Computed values

At the PBE level, YFeCu [Imma] (-1% (001) biaxial strain) shows a longest distance from Y to its first shell of neighbours of 3.182 Å and a strain normal to the (001) plane of 1.057 %. According to PBEsol, RbYOTe [Pmm2] (-1.5% biaxial strain in the (001) plane) has a longest distance from Y to its first shell of neighbours of 2.131 Å and a strain normal to the (001) plane of 2.184 %.